Calculated properties

crystal & symmetry & theory & mean Bader charge (Ca) [e] & mean Bader charge (Zr) [e] & mean Bader charge (Ni) [e] \\
\hline
Ca₂ZrNi₉ & R3̄m & r2SCAN & 1.24 & 1.72 & -0.47 \\